Simulation summary

1. SeO2 in Pmc21, orthorhombic, -1.5% biaxial strain parallel to (100): HSE06+D3 (remark: doubtful: two programs disagree under rev-vdW-DF2) shortest distance from O to its first shell of neighbours 1.618 Å